First-principles data

Task: estimate the PET-MAD-S 1.6 (machine-learned potential) result for W2AlC (P63/mmc).
Answer: compression modulus 185 GPa

Q: What does PET-OMat-S (machine-learned potential) give for MgZn5Se2Te4 (P3m1) (on the lattice of MgCd5Se2Te4)?
A: The compression modulus is 17 GPa.

Task: estimate the r2SCAN meta-GGA result for Bi1 Ga1 H1 K1 (P3m1).
Answer: compression modulus 25 GPa

Q: What does GGA-PBEsol give for Ti1 W5 (C2/m)?
A: The compression modulus is 282 GPa.

Task: estimate the rVV10 result for Hf1 Pt1 Se6 Zr1 (Cm).
Answer: compression modulus 37 GPa

Task: estimate the PET-OMat-S (machine-learned potential) result for ordered Ti<sub>0.5</sub>Hf<sub>2.5</sub>Ta<sub>2</sub> (P4/mmm).
Answer: compression modulus 114 GPa

Q: What does r2SCAN meta-GGA give for Cd2 Mg3 Pt2 (R-3m)?
A: The compression modulus is 90 GPa.

Q: What does PET-OMat-S (machine-learned potential) give for Al1 Co3 Mn5 Nb3 (P3m1)?
A: The compression modulus is 193 GPa.